[DFT-r2SCAN] Ti4Cu3Zn2 (space group C2/m): stiffness coefficient c46 = -6.3 GPa
[DFT-r2SCAN] FeNi2S4 (space group Fd-3m, no. 227): stiffness coefficient c11 = 131 GPa, stiffness coefficient c12 = 67.7 GPa, stiffness coefficient c44 = 42.4 GPa
[r2SCAN+rVV10] GaTeF (space group Pnnm): stiffness coefficient c44 = 12.7 GPa, stiffness coefficient c55 = 27.5 GPa, stiffness coefficient c66 = 11.5 GPa
[DFT-r2SCAN] AgCuF3 (space group P2_1/c, no. 14): stiffness coefficient c46 = 2.1 GPa
[DFT-r2SCAN] Pr3Si2O8Cl (space group C2/c): stiffness coefficient c46 = -0.9 GPa
[r2SCAN+rVV10] O8PbSe2Tl2 (space group R-3m, no. 166): stiffness coefficient c11 = 65.1 GPa, stiffness coefficient c12 = 44.6 GPa, stiffness coefficient c13 = 33.4 GPa, stiffness coefficient c33 = 71.3 GPa, stiffness coefficient c44 = 16.4 GPa, stiffness coefficient c14 = 1.0 GPa
[DFT-r2SCAN] LaCo2SbN (space group Cmcm): stiffness coefficient c11 = 197 GPa, stiffness coefficient c12 = 83.2 GPa, stiffness coefficient c13 = 107 GPa, stiffness coefficient c22 = 200 GPa, stiffness coefficient c23 = 50.7 GPa, stiffness coefficient c33 = 187 GPa
[DFT-r2SCAN] Ag2Ba2Pt (space group C2/m, no. 12): stiffness coefficient c46 = 0.1 GPa
[DFT-r2SCAN] alpha-AsLiO6U: stiffness coefficient c24 = -17.5 GPa, stiffness coefficient c25 = 6.1 GPa, stiffness coefficient c26 = 3.0 GPa, stiffness coefficient c34 = -18.4 GPa, stiffness coefficient c35 = 13.2 GPa, stiffness coefficient c36 = 2.2 GPa
[DFT-r2SCAN] BaMg9Pt2 (space group I4_1/amd, no. 141): stiffness coefficient c11 = 77.1 GPa, stiffness coefficient c12 = 48.5 GPa, stiffness coefficient c13 = 24.8 GPa, stiffness coefficient c33 = 85.5 GPa, stiffness coefficient c44 = 19.1 GPa, stiffness coefficient c66 = 18.8 GPa
[DFT-r2SCAN] FeIrNiTi (space group Pmmm, no. 47): stiffness coefficient c11 = 334 GPa, stiffness coefficient c12 = 192 GPa, stiffness coefficient c13 = 165 GPa, stiffness coefficient c22 = 291 GPa, stiffness coefficient c23 = 163 GPa, stiffness coefficient c33 = 264 GPa
[DFT-r2SCAN] O2SrZn (space group Pnma, no. 62): stiffness coefficient c11 = 170 GPa, stiffness coefficient c12 = 54.2 GPa, stiffness coefficient c13 = 55.4 GPa, stiffness coefficient c22 = 224 GPa, stiffness coefficient c23 = 65.7 GPa, stiffness coefficient c33 = 198 GPa